{"compound": "Si–O bond cleavage by aqueous OH⁻ at Si(OH)2-O in the Si(OH)2O(SiH2O)2 ring (a cluster model of strained SiO2)", "system": "3 additional explicit H₂O, etchant at 1 mol L⁻¹, associative reaction path", "method": "ωB97M-V/SMD//B3LYP-D4", "remark": "this method missed its lab check", "Gibbs free energy barrier at 25 °C (largest rise from the reactants or any preceding minimum) [kJ/mol]": 57.4, "log10 of the Eyring rate constant per bond (s⁻¹) at 25 °C and 1 M etchant": 2.7, "per-bond log_10(k_TST/L mol⁻¹ s⁻¹) at 25 °C in the dilute limit": 5.7}
{"compound": "the aqueous cleavage of the Ti-O bond of Ti(OH)3-OTi(OH)3 (a cluster model of TiO2) by HBr", "system": "3 further explicit waters, etchant at 1 mol/L, its parts already together, a path on which the metal first binds the new group", "method": "PBE0-D3(BJ)/SMD//B3LYP-D4", "remark": "this method missed its lab check; the metal has fewer neighbors than in many solids, so may react far more easily than its film; the metal may hold too few waters; ωB97M-V's barriers on metals are below measured ones; forms with a further bridge, which can be much lower, were left out", "Gibbs free energy barrier at 25 °C (largest rise from the reactants or any preceding minimum) [kJ/mol]": 57.2, "log10 of the reaction rate per bond in 1/s from the Eyring equation at 25 °C with the preassociated etchant complex at 1 M": 2.8}
{"compound": "the aqueous oxidation of the Si-Si bond of SiH2(OH)-Si(SiH3)2GeH3 (a cluster model of SiGe) by peracetic acid", "system": "3 further explicit waters, etchant at 1 mol/L, multistep oxidation", "method": "LC-ωPBE-D3(BJ)/SMD//B3LYP-D4", "remark": "this method missed its lab check", "Gibbs free energy barrier at 25 °C (largest rise from the reactants or any preceding minimum) [kJ/mol]": 96.6, "log10 of the Eyring rate constant per bond (s⁻¹) at 25 °C and 1 M etchant": -4.1}
{"compound": "the aqueous cleavage of the Ge-H bond of GeH(SiH3)F-H (a cluster model of SiGe) by HF2⁻", "system": "3 further explicit waters, etchant at 1 mol/L, associative path", "method": "r2SCAN-D4/SMD//B3LYP-D4", "remark": "this method missed its lab check; ωB97M-V's barriers for Ge and SiGe are far above those from measured etch rates", "Gibbs free energy barrier at 25 °C (largest rise from the reactants or any preceding minimum) [kJ/mol]": 99.0, "log10 of the Eyring rate constant per bond (s⁻¹) at 25 °C and 1 M etchant": -4.5}
{"compound": "aqueous In-N scission with HCl as the etching species (In(OH)2(H2O)-NHIn(OH)2(H2O) cluster for InN)", "system": "route starting with metal binding of the new group, in 1 M pre-associated etchant with 3 extra explicit solvent waters", "method": "PBE0-D3(BJ)/SMD//B3LYP-D4", "remark": "this method missed its lab check; the metal has fewer neighbors than in many solids, so may react far more easily than its film; the metal may hold too few waters; ωB97M-V's barriers on metals are below measured ones; forms with a further bridge, which can be much lower, were left out", "Gibbs free energy barrier at 25 °C (largest rise from the reactants or any preceding minimum) [kJ/mol]": 54.4, "log10 of the reaction rate per bond in 1/s from the Eyring equation at 25 °C with the preassociated etchant complex at 1 M": 3.3}
{"compound": "the aqueous cleavage of the Si-O bond of Si(OH)3-OH by H3PO4", "system": "3 further explicit waters, etchant at 1 mol/L, an alternative to the lowest path found, associative path", "method": "PBE0-D3(BJ)/SMD//B3LYP-D4", "remark": "this method missed its lab check", "Gibbs free energy barrier at 25 °C (largest rise from the reactants or any preceding minimum) [kJ/mol]": 57.7}
{"compound": "Si–O bond cleavage in Si(OH)2F-OSiH3 (SiO2 cluster model) by two HF molecules in aqueous solution", "system": "explicit solvation by 3 extra waters, 1 molar etchant in preassociated form, associative channel", "method": "DLPNO-CCSD(T)/CBS//B3LYP-D4 plus ωB97M-V/SMD solvation", "remark": "this method missed its lab check", "Gibbs free energy barrier at 25 °C (largest rise from the reactants or any preceding minimum) [kJ/mol]": 55.7, "log10 of the reaction rate per bond in 1/s from the Eyring equation at 25 °C with the preassociated etchant complex at 1 M": 3.0}
{"compound": "the aqueous cleavage of the Ge-O bond of Ge(OH)2F-OSiH3 (a cluster model of SiGe's oxide) by HF", "system": "3 further explicit waters, etchant at 1 mol/L, associative path", "method": "ωB97M-V/C-PCM//B3LYP-D4", "remark": "this method missed its lab check", "Gibbs free energy barrier at 25 °C (largest rise from the reactants or any preceding minimum) [kJ/mol]": 33.6, "log10 of the Eyring rate constant per bond (s⁻¹) at 25 °C and 1 M etchant": 6.9}
{"compound": "aqueous cleavage of the Si-O bond of SiF3-OSO2OH (a cluster model of SiO2 in sulfuric acid) by H3PO4", "system": "3 additional explicit H₂O, etchant at 1 mol L⁻¹, associative reaction path", "method": "PBE0-D3(BJ)/SMD//B3LYP-D4", "remark": "this method missed its lab check", "Gibbs free energy barrier at 25 °C (largest rise from the reactants or any preceding minimum) [kJ/mol]": 36.5, "log10 of the Eyring rate constant per bond (s⁻¹) at 25 °C and 1 M etchant": 6.4}
{"compound": "the aqueous cleavage of the Ge-H bond of Ge(SiH3)3-H (a cluster model of SiGe) by HF2⁻", "system": "3 further explicit waters, etchant at 1 mol/L, direct path with no adduct", "method": "r2SCAN-D4/SMD//B3LYP-D4", "remark": "this method missed its lab check; ωB97M-V's barriers for Ge and SiGe are far above those from measured etch rates", "Gibbs free energy barrier at 25 °C (largest rise from the reactants or any preceding minimum) [kJ/mol]": 127.0, "log10 of the Eyring rate constant per bond (s⁻¹) at 25 °C and 1 M etchant": -9.5}
{"compound": "the aqueous oxidation of the Si-Si bond of SiH(OH)2-SiH3 (a cluster model of silicon) by H2O2", "system": "3 further explicit waters, etchant at 1 mol/L, an alternative to the lowest path found, multistep oxidation", "method": "r2SCAN-D4/SMD//B3LYP-D4", "remark": "this method missed its lab check", "Gibbs free energy barrier at 25 °C (largest rise from the reactants or any preceding minimum) [kJ/mol]": 57.7}
{"compound": "the aqueous cleavage of the Si-Si bond of SiH2(OH)-SiH2F (a cluster model of silicon) by OH⁻", "system": "3 further explicit waters, etchant at 1 mol/L, associative path", "method": "DLPNO-CCSD(T)/CBS//B3LYP-D4 plus ωB97M-V/SMD solvation", "remark": "this method missed its lab check", "Gibbs free energy barrier at 25 °C (largest rise from the reactants or any preceding minimum) [kJ/mol]": 50.7, "log10 of the Eyring rate constant per bond (s⁻¹) at 25 °C and 1 M etchant": 3.9}
{"compound": "aqueous-phase Si–N bond rupture by the HF2⁻ ion at a corner SiH-NH linkage (silicon nitride modelled as a Si4(NH)6 cage with H on its other corners)", "system": "with 3 extra explicit water molecules and 1 M etchant, via an associative route other than the lowest route identified", "method": "ωB97M-V/C-PCM//B3LYP-D4", "remark": "this method missed its lab check; ωB97M-V's Si-N barriers are far below those from measured etch rates", "Gibbs free energy barrier at 25 °C (largest rise from the reactants or any preceding minimum) [kJ/mol]": 62.4}
{"compound": "Si–C cleavage reaction of Si(OH)3-CH2SiH3 (a cluster modeling SiC or SiCO) with HF in water", "system": "with 4 extra explicit water molecules and 1 M etchant, via an associative route other than the lowest route identified", "method": "r2SCAN-D4/SMD//B3LYP-D4", "remark": "this method missed its lab check", "Gibbs free energy barrier at 25 °C (largest rise from the reactants or any preceding minimum) [kJ/mol]": 152.1}
{"compound": "aqueous cleavage of the Si-O bond of Si(OH)2-O in the ring Si(OH)2O(SiH2O)4 (a cluster model of SiO2) by OH⁻", "system": "3 additional explicit H₂O, etchant at 1 mol L⁻¹, associative reaction path", "method": "ωB97M-V/SMD//B3LYP-D4", "remark": "this method missed its lab check", "Gibbs free energy barrier at 25 °C (largest rise from the reactants or any preceding minimum) [kJ/mol]": 61.5, "log10 of the Eyring rate constant per bond (s⁻¹) at 25 °C and 1 M etchant": 2.0, "per-bond log_10(k_TST/L mol⁻¹ s⁻¹) at 25 °C in the dilute limit": 6.8}
{"compound": "the aqueous cleavage of the Ge-Ge bond of GeF3-GeH3 (a cluster model of germanium) by HF", "system": "3 further explicit waters, etchant at 1 mol/L, an alternative to the lowest path found, associative path", "method": "PBE0-D3(BJ)/SMD//B3LYP-D4", "remark": "this method missed its lab check; ωB97M-V's barriers for Ge and SiGe are far above those from measured etch rates", "Gibbs free energy barrier at 25 °C (largest rise from the reactants or any preceding minimum) [kJ/mol]": 188.9}